RbK3Cd2Pb2 (space group Pm) / r2SCAN + spin-orbit coupling / valence-band spin-splitting energy: 14 meV / conduction-band spin splitting: 9 meV
C4H10BClN2O (space group P-1) / r2SCAN + spin-orbit coupling / valence-band spin-splitting energy: 0.00 meV / k-linear spin-splitting coefficient of the valence band: 0.00 eV Å / conduction-band spin splitting: 0.00 meV / k-linear conduction-band spin-splitting coefficient: 0.00 eV Å
CdMgO2 (space group Cm) / r2SCAN + spin-orbit coupling / valence-band spin-splitting energy: 0.00 meV / k-linear spin-splitting coefficient of the valence band: 0.08 eV Å / conduction-band spin splitting: 0.00 meV
HgSrK2Cl6 (space group R3) / r2SCAN + spin-orbit coupling / valence-band spin-splitting energy: 0.00 meV / conduction-band spin splitting: 0.00 meV